We ran MACE-MPA-0 (machine-learned potential) on Y2SnSe4 [C2/m, No. 12] and found that its bulk modulus is 42 GPa.
When dizinc titanate (Zn2TiO4) [Imma, No. 74] is calculated with HSE06, the calculated smallest direct gap is 3.396 eV. In the lab, Zn2TiO4 (cubic inverse spinel, Fd-3m) shows an optical gap of 3.44 eV (direct Tauc plot, phase assigned within multiphase powder, diffuse reflectance Tauc plot).
When Hf2ZrVN4 [P4mm, No. 99] is calculated with PBEsol (remark: not the ground state), the lowest optical phonon at the zone centre (negative if imaginary) is 105.1 cm⁻¹.
We ran r2SCAN on PdAl [P213] (+1.5% shear strain between [110] and [001]) (remark: without LO-TO splitting) and found that its top optical phonon is 343 cm-1.
We ran r2SCAN+D3(BJ) on Ir4S3OCl4 [P3m1, No. 156] and found that its energy of formation is -0.54 eV/atom.
When ordered Ba0.5Sr0.5MgSi0.75Ge0.25 [I4mm, No. 107] is calculated with LDA, the volume is 25.8 Å³/atom.
When SrPb2SnTe4 [P4/mmm, No. 123] is calculated with optB88-vdW, the calculated smallest direct gap is 0.923 eV.
When In2Al2AsSb3 [Pmm2] is calculated with LDA, the hole mass (harmonic mean over directions) is 0.085 m_e, the shear modulus (Hill average) is 28.18 GPa, the Young's modulus (Hill average) is 72.09 GPa, the Poisson's ratio (Hill average) is 0.279 and the Vickers hardness (empirical estimate) is 4.255 GPa.
We ran vdW-DF-cx on stannite Cu2CdGeTe4 (remark: doubtful: it includes the strain energy of another functional's geometry) and found that its energy of formation is -0.08 eV/atom.
When Sr2MgCu [P4mm, No. 99] (on the lattice of Sr2MgAg) is calculated with r2SCAN (remark: doubtful), the mean Fermi velocity is 4.920 10⁵ m/s.
When Ta2Al3Sn [Fmmm, No. 69] is calculated with OFR2, the energy of formation is 0.02 eV/atom.
We ran r2SCAN on BaSr2Zn [I4/mmm, No. 139] and found that its lattice constant a is 5.777 Å, its lattice constant c is 21.21 Å, its density is 3.546 g/cm³ and its mean distance to the nearest neighbour is 3.604 Å.
When AlBN2 [P-4m2, No. 115] is calculated with RS-DDH, the calculated band gap is 4.81 eV.
We ran PET-OMat-S (machine-learned potential) on In7PAs5Sb [R3m, No. 160] and found that its bulk modulus is 47 GPa.
We ran HSE06 on CaSc2ZrO6 [R3, No. 146] (at 5 GPa) and found that its calculated band gap is 6.15 eV.
When Sc2InBN4 [Pm, No. 6] is calculated with PBEsol (remark: doubtful), the mean electronic relative permittivity is 7.859 and the long-wavelength refractive index (mean over directions) is 2.803.
When AgCo2Al3 [P4/mmm, No. 123] is calculated with PET-OMAD-S (machine-learned potential), the elastic constant C44 is 73.81 GPa, the Poisson's ratio (Hill average) is 0.273, the longitudinal speed of sound in a polycrystal is 6.042 km/s, the transverse speed of sound in a polycrystal is 3.375 km/s and the elastic Debye temperature is 478.0 K.
When SrCu2Ga [C2/m] is calculated with r2SCAN, the lattice constant a is 7.384 Å, the lattice constant b is 4.260 Å, the lattice constant c is 5.817 Å, the density is 5.702 g/cm³, the mean distance to the nearest neighbour is 2.603 Å and the mean distance from Sr to its 14 nearest neighbours is 3.412 Å.
We ran PBEsol on CdHg3STe3 [R3m] and found that its shear modulus (Hill average) is 12.58 GPa, its Young's modulus (Hill average) is 34.45 GPa, its elastic constant C11 is 62.12 GPa, its elastic constant C12 is 34.37 GPa, its elastic constant C13 is 31.72 GPa and its elastic constant C33 is 74.84 GPa.
When KInC2O6 [R-3] (+1.6% biaxial strain in the (0001) plane) is calculated with LDA, the volume is 12.6 Å³/atom.
We ran rMS-RPBEl on ordered Cs0.5Rb1.5N3I [P4, No. 75] and found that its volume is 32.4 Å³/atom.
We ran r2SCAN on ilmenite-type cadmium metagermanate and found that its lowest optical phonon at the zone centre (negative if imaginary) is 113.6 cm⁻¹, its mean electronic relative permittivity is 4.200, its long-wavelength refractive index (mean over directions) is 2.050 and its birefringence (extraordinary less ordinary index) is 0.008.
When TaMo3Se7Te [P3m1, No. 156] is calculated with HSE06+D3(BJ), the energy of formation is -0.73 eV/atom.
We ran MACE-MPA-0 (machine-learned potential) on WTiRh6 [P-6m2, No. 187] and found that its energy of formation is -0.44 eV/atom.